Calculated properties

Q: What does rev-vdW-DF2 give for the band of the Si-O stretch of O bonded to three La and Si (mixed with the symmetric N-C stretch of CH3 bonded to N; the higher in wavenumber of 2 such; one mode per cell) at the reacting site after the step SiMe3(NMe2) → SiMe3* + NMe2* on bare (0001) surface of hexagonal La$_{2}$O$_{3}$ (1.2 nm² cell) (remark: such values missed their lab check in r2SCAN+rVV10; the product may have lower forms)?
A: The harmonic wavenumber is 865 cm-1.

Task: estimate the rev-vdW-DF2 result for the band of the in-plane vibration of H bonded to three Mo (the lower in wavenumber of 2 such; one mode per cell) at the reacting site after the step N2H4 → NHNH2* + H* (N2H4 dissociates at a bond to H) on Mo(110) with no preadsorbed species (1.1 nm² cell) (remark: such values missed their lab check in r2SCAN+rVV10; the product may have lower forms).
Answer: harmonic wavenumber 753 cm-1

Q: What does r²SCAN+rVV10 give for the band of the Si-O stretch of OH bonded to Si (mixed with the motion of the slab's own bonds; Si-O stretch of O bonded to Mo and Si; the lower in wavenumber of 2 such; 5 modes per cell) at the reacting site after the step O-H* + O-MoCl4* → (O)2MoCl3* + HCl (earlier: MoCl5 binds at O-H and loses Cl as HCl) on OH-terminated amorphous SiO$_{2}$ (4.1 OH nm⁻²) (1.5 nm² cell) (remark: such values missed their lab check in r2SCAN+rVV10; one small patch, and a learned potential made the glass; the product may have lower forms)?
A: The harmonic wavenumber (intensity-weighted mean) is 973 cm-1 and the harmonic wavenumber with D in place of H is 926 cm-1.

Task: estimate the HSE06 at r²SCAN's lattice result for Ti$_\text{Hf}$–H$_\text{i}$ in ferroelectric orthorhombic HfO$_{2}$ (charge +1, C1 symmetry, local vibrational mode: the 2nd highest of 3, a bend or wag of H across its bond to O).
Answer: harmonic wavenumber 991 cm-1

Q: What does r2SCAN give for C$_\text{Si}$–C$_\text{Si}$ in 4H-SiC (4H polytype, charge +1, C1 symmetry, local vibrational mode: the 5th highest of 5, in a phonon gap) (remark: its lab check passed, but had no case like this)?
A: The harmonic wavenumber is 675 cm-1 and the harmonic wavenumber (¹³C in place of ¹²C at both of the defect's C) is 671 cm-1.

Task: estimate the PBEsol result for the band of the bend of OH bonded to Ga (the higher in wavenumber of 2 such; one mode per cell) at the reacting site before the step O-H* + AlMe3 → O-AlMe2* + CH4 on OH-terminated amorphous InGaZnO$_{4}$ (6.9 OH nm⁻²) (1.2 nm² cell) (remark: such values missed their lab check in r2SCAN+rVV10; one small patch, and a learned potential made the glass).
Answer: harmonic wavenumber 1018 cm-1

Q: What does r2SCAN give for Ca$_\text{Ga}$–F$_\text{i}$ in wurtzite GaN in P6$_{3}$mc (charge -1, C1 symmetry, local vibrational mode: the 5th highest of 9, mostly of atoms other than the defect's F, in a phonon gap) (remark: its lab check passed, but had no case like this)?
A: The harmonic wavenumber is 490 cm-1 and the harmonic wavenumber (¹⁵N in place of ¹⁴N at an N 2.36 Å from the defect's F) is 481 cm-1.

Task: estimate the r2SCAN result for O$_\text{P}$–Si$_\text{Ga}$ in zinc-blende GaP in F$\bar{4}$3m (charge 0, Cs symmetry, local vibrational mode: the highest of 6, shared by the defect's Si and O).
Answer: harmonic wavenumber 886 cm-1, harmonic wavenumber (64-site cell, one k-point) 887 cm-1, harmonic wavenumber (¹⁸O in place of ¹⁶O at the defect's O) 853 cm-1 and harmonic wavenumber (³⁰Si in place of ²⁸Si at the defect's Si) 877 cm-1

Task: estimate the PBEsol result for C$_\text{S}$–Re$_\text{Mo}$ in molybdenite (MoS$_{2}$) in P6$_{3}$/mmc (2H polytype, at the measured lattice, charge -1, Cs symmetry, local vibrational mode: the 2nd highest of 3).
Answer: harmonic wavenumber 594 cm-1

Task: estimate the r2SCAN result for C on O's site next to Si on Zr's site in monoclinic ZrO2 in P21/c (charge +3, at a 3-fold site of O, C1 symmetry, local vibrational mode: the 3rd highest of 3) (remark: its lab check passed, but had no case like this; may lie within the host's longitudinal optical band).
Answer: harmonic wavenumber 820 cm-1 and harmonic wavenumber (¹³C in place of ¹²C at the defect's C) 818 cm-1

Q: What does RPBE at r²SCAN's lattice give for V$_\text{Ca}$–H$_\text{i}$ in fluorite CaF$_{2}$ (charge -1, C2v symmetry, local vibrational mode: the 3rd highest of 4, a bend or wag of H across its bonds to F and F)?
A: The harmonic wavenumber (72-site cell, one k-point) is 1187 cm-1.

Task: estimate the r²SCAN+rVV10 result for a gain peak (mostly the umbrella of CH3 bonded to Al) in the infrared difference spectrum (after less before, reacting groups only, field normal to the surface, 20 cm-1 line width) of the step AlMe3 → AlMe2* + Me* on Rh(111) with no preadsorbed species (1.0 nm² cell) (remark: such values missed their lab check in r2SCAN+rVV10; the product may have lower forms).
Answer: harmonic wavenumber 1192 cm-1

Task: estimate the r2SCAN result for Be$_\text{Ga}$–Si$_\text{Ga}$ in β-Ga$_{2}$O$_{3}$ (charge 0, at a 4-fold site of Ga, C1 symmetry, local vibrational mode: the highest of 4, mainly a stretch of O-Si) (remark: its lab check passed, but had no case like this).
Answer: harmonic wavenumber 904 cm-1, harmonic wavenumber (³⁰Si in place of ²⁸Si at the defect's Si) 892 cm-1 and harmonic wavenumber (¹⁸O in place of ¹⁶O at an O 1.64 Å from the defect's Si) 888 cm-1

Q: What does r²SCAN+rVV10 give for the band of the C-C stretch of CH bonded to two C and Hf (mixed with the bend of CH bonded to two C and Hf; C-C stretch of CH3 bonded to C; the 4th highest in wavenumber of 4 such; one mode per cell) at the reacting site after the step O-H* + Hf(MeCp)2Me(OMe) → O-Hf(MeCp)2(OMe)* + CH4 on hydroxylated alpha-Al$_{2}$O$_{3}$ (0001) carrying 15.3 × 10¹⁴ bridging OH/cm² (1.4 nm² cell) (remark: such values missed their lab check in r2SCAN+rVV10; the product may have lower forms)?
A: The harmonic wavenumber is 1275 cm-1 and the harmonic wavenumber with D in place of H is 1224 cm-1.

Task: estimate the rev-vdW-DF2 result for the band of the antisymmetric Mo-Cl stretch of Cl bonded to Cu and Mo (one mode per cell) at the reacting site after the step MoO2Cl2 → MoOCl2* + O* on Cu(111) with no preadsorbed species (0.9 nm² cell) (remark: such values missed their lab check in r2SCAN+rVV10; the product may have lower forms).
Answer: harmonic wavenumber 363 cm-1

Q: What does PBEsol give for the band of the twist of NH2 bonded to two Ru (2 modes per cell) at the reacting site after the step N2H4 → NH2* + NH2* (N2H4 dissociates at its N-N bond) on Ru(0001) with no preadsorbed species (1.0 nm² cell) (remark: such values missed their lab check in r2SCAN+rVV10; the product may have lower forms)?
A: The harmonic wavenumber (intensity-weighted mean) is 609 cm-1.

Task: estimate the rev-vdW-DF2 result for the band of the C-C stretch of CH bonded to two C and Hf (mixed with the bend of CH bonded to two C and Hf; C-C stretch of CH3 bonded to C; the highest in wavenumber of 3 such; one mode per cell) at the reacting site after the step N-H* + Hf(MeCp)2Me(OMe) → N-Hf(MeCp)2(OMe)* + CH4 on β-Si$_{3}$N$_{4}$(0001) surface terminated with 6.0 NH$_{2}$ and 6.0 NH per nm² (1.5 nm² cell) (remark: such values missed their lab check in r2SCAN+rVV10; the product may have lower forms).
Answer: harmonic wavenumber 1489 cm-1

Task: estimate the RPBE at r²SCAN's lattice result for a vacancy of Ge next to interstitial H in α-quartz GeO2 in P3121 (charge -3, C1 symmetry, local vibrational mode: the 3rd highest of 3, mostly of atoms other than the defect's H, in a phonon gap) (remark: its lab check passed, but had no case like this).
Answer: harmonic wavenumber (72-site cell, one k-point) 760 cm-1

Q: What does PBEsol give for N$_\text{Ge}$–F$_\text{i}$ in diamond-cubic Ge in Fd$\bar{3}$m (at the measured lattice, charge 0, C1 but nearly Cs symmetry, local vibrational mode: the 3rd highest of 4) (remark: the structure may be metastable in r2SCAN)?
A: The harmonic wavenumber (64-site cell, one k-point) is 539 cm-1.

Task: estimate the r²SCAN+rVV10 result for the band of the antisymmetric Mo-O stretch of O bonded to Mo (one mode per cell) at the reacting site after the step O-H* + MoO2Cl2 → O-MoO2Cl* + HCl on Si0.5Ge0.5(100), with OH on each dimer's Si and H on its Ge, on alternate sides of the row (1.2 nm² cell) (remark: one random arrangement of the alloy; the product may have lower forms).
Answer: harmonic wavenumber 959 cm-1 and harmonic wavenumber with D in place of H 958 cm-1

Q: What does r2SCAN give for Nb$_\text{W}$–H$_\text{i}$ in 2H-WSe$_{2}$ in P6$_{3}$/mmc (2H polytype, at the measured lattice, charge 0, C2v symmetry, local vibrational mode: the 4th highest of 4, mostly of atoms other than the defect's H) (remark: may lie within the host's longitudinal optical band)?
A: The harmonic wavenumber is 325 cm-1.

Task: estimate the rev-vdW-DF2 result for the band of the antisymmetric Pt-C stretch of CH3 bonded to Pt (one mode per cell) at the reacting site after the step Pt(MeCp)Me3 → Pt(MeCp)Me2* + Me* on Ir(111) with no preadsorbed species (1.0 nm² cell) (remark: such values missed their lab check in r2SCAN+rVV10; other bonds also changed, which the equation doesn't show; the product may have lower forms).
Answer: harmonic wavenumber 489 cm-1

Task: estimate the PBEsol result for the band of the bend of SiH bonded to Ge and two Si (2 modes per cell) at the reacting site after the step GeH4(g) → GeH3* + H* (at two bonded surface atoms (bare Ge and bare Ge)) on Si(110) slab with H atoms on the remaining surface sites (1.3 nm² cell) (remark: the product may have lower forms).
Answer: harmonic wavenumber (intensity-weighted mean) 590 cm-1

Task: estimate the PBEsol at r²SCAN's lattice result for a S$_\text{O}$ center in wurtzite ZnO (charge 0, C3v symmetry, local vibrational mode: the 2nd highest of 2, mainly a stretch of Zn-S, in a phonon gap) (remark: its lab check passed, but had no case like this).
Answer: harmonic wavenumber 346 cm-1

Q: What does HSE06 at r²SCAN's lattice give for Al on Si's site next to Si on Hf's site in HfSiO4 in I41/amd (charge -2, C1 symmetry, local vibrational mode: the 2nd highest of 2, mainly a stretch of O-Al, in a phonon gap) (remark: its lab check passed, but had no case like this)?
A: The harmonic wavenumber is 816 cm-1.

Q: What does PBEsol give for the band of the Ru-C stretch of C bonded to O, Ru and two W (mixed with the symmetric W-C stretch of C bonded to O, Ru and two W; the higher in wavenumber of 2 such; one mode per cell) at the reacting site after the step Ru(dmbd)(CO)3 → Ru(dmbd)(CO)2* + CO* (dmbd = 2,3-dimethylbutadiene) on W(110) with no preadsorbed species (1.1 nm² cell) (remark: such values missed their lab check in r2SCAN+rVV10; the product may have lower forms)?
A: The harmonic wavenumber is 568 cm-1.